Calculated properties

r2SCAN meta-GGA gives the (110) surface of CoNiGeSi (Pmm2) (6.7 Å film) (remark: doubtful: the cell's symmetry or starting geometry may have kept it from a lower structure) a density of states within about 0.2 eV of the Fermi level of 0.662 states/eV per atom.
DFT (PBE) predicts that the (100) surface of Ni2MnGa (I4/mmm) (7.5 Å film) has a density of states within about 0.2 eV of the Fermi level of 0.736 states/eV per atom, a spin polarisation near the Fermi level of -8.73 % and a largest spin moment on one atom of 3.808 μB.
DFT (PBEsol) predicts that CoNi2Al3 (P4/mmm, tetragonal) has a density of states within about 0.2 eV of the Fermi level of 0.487 states/eV per atom.
DFT-LDA predicts that the (111) surface of LuIn3 (Pm-3m) (10.4 Å film) (remark: doubtful) has a density of states within about 0.2 eV of the Fermi level of 0.501 states/eV per atom.
DFT-LDA gives the (110) rock-salt ScS surface (7.3 Å film) a density of states within about 0.2 eV of the Fermi level of 0.633 states/eV per atom.
WC gives the (110) rock-salt CdO surface (10.0 Å film) (remark: doubtful) a density of states within about 0.2 eV of the Fermi level of 0.123 states/eV per atom.
optB88-vdW gives an atomically thin sheet of GeSe2 (P-3m1, trigonal) (4 layers) a density of states within about 0.2 eV of the Fermi level of 0.304 states/eV per atom.
PBE+D3(BJ) predicts that a sheet of VSSe (P3m1) (2 layers) has a density of states within about 0.2 eV of the Fermi level of 0.762 states/eV per atom.
DFT (PBE) gives the (100) TiNiSi2 surface (Pmn21, orthorhombic) (9.5 Å film) a density of states within about 0.2 eV of the Fermi level of 0.488 states/eV per atom.
r2SCAN+SOC gives the (11-20) Pb2CGe surface (R3m, rhombohedral) (6.1 Å film) a density of states within about 0.2 eV of the Fermi level of 0.338 states/eV per atom.
optB88-vdW gives the (0001) Al2Cu surface (P-3m1, trigonal) (6.2 Å film) (remark: doubtful) a density of states within about 0.2 eV of the Fermi level of 0.406 states/eV per atom.
r2SCAN+D3(BJ) gives TiMoN (I41md, tetragonal) a density of states within about 0.2 eV of the Fermi level of 0.642 states/eV per atom.
DFT (PBEsol) gives the (001) Zr2N surface (P42/mnm, tetragonal) (6.6 Å film) a density of states within about 0.2 eV of the Fermi level of 0.931 states/eV per atom.
DFT-LDA gives the (001) Ni surface (5.2 Å film) a density of states within about 0.2 eV of the Fermi level of 1.629 states/eV per atom, a spin polarisation near the Fermi level of -79.44 % and a largest spin moment on one atom of 0.742 μB.
r2SCAN meta-GGA predicts that Au2InGa2 (P63/mmc, hexagonal) has a density of states within about 0.2 eV of the Fermi level of 0.342 states/eV per atom.
PBE+D2 gives the (0001) surface of hcp Co (P63/mmc) (17.8 Å film) a density of states within about 0.2 eV of the Fermi level of 0.834 states/eV per atom, a spin polarisation near the Fermi level of -64.34 % and a largest spin moment on one atom of 1.765 μB.
DFT (PBE) predicts that the (010) Ca2GaSn surface (Amm2, orthorhombic) (4.5 Å film) has a density of states within about 0.2 eV of the Fermi level of 0.665 states/eV per atom.
DFT (PBEsol) gives the (110) CoNi surface (P4/mmm, tetragonal) (3.5 Å film) a density of states within about 0.2 eV of the Fermi level of 1.577 states/eV per atom, a spin polarisation near the Fermi level of -78.08 % and a largest spin moment on one atom of 1.878 μB.
vdW-DF2 predicts that the (0001) C40 TaSi2 surface (13.1 Å film) has a density of states within about 0.2 eV of the Fermi level of 0.646 states/eV per atom.
DFT (PBE) predicts that the (010) TiTaSi4 surface (P21/m, monoclinic) (3.6 Å film) has a density of states within about 0.2 eV of the Fermi level of 0.557 states/eV per atom.
PBE+SOC predicts that the (001) rock-salt SnC surface (4.7 Å film) (remark: doubtful) has a density of states within about 0.2 eV of the Fermi level of 0.656 states/eV per atom.
DFT (PBEsol) gives LaPd2In (P63/mmc, hexagonal) a density of states within about 0.2 eV of the Fermi level of 0.526 states/eV per atom.
r2SCAN meta-GGA gives CuNi3 (Pm-3m, cubic) (remark: doubtful) a density of states within about 0.2 eV of the Fermi level of 0.881 states/eV per atom, a mean Fermi velocity of 3.555 10⁵ m/s and a spin polarisation near the Fermi level of -64.21 %.
r2SCAN+rVV10 predicts that WMo2 (Cmmm, orthorhombic) has a density of states within about 0.2 eV of the Fermi level of 0.466 states/eV per atom.